We ran r2SCAN molecular dynamics on the recoil ejection of Mg from the surface of initially bare MgO(100), then modified (O replaced by 2 Cl: 0.7 per nm²) (kick along the outward normal to the Mg atom, which has 4 Mg-O and 1 Mg-Cl bonds to the surface and lies 2.45 Å below the highest atom, 1.41 nm² cell at 0 K, one trajectory after a recoil of 12.66 eV) and found that its greatest force pulling the Mg back is 4.54 eV/Å, its rise of the Mg at the greatest force is 1.79 Å, its angle of its flight from the normal (as the Mg comes clear) is 7 degrees, its kinetic energy of its lateral motion (as the Mg comes clear) is 0.02 eV, its kinetic energy of the slab (as the Mg comes clear) is 0.78 eV and its largest displacement in the slab (as the Mg comes clear) is 0.58 Å.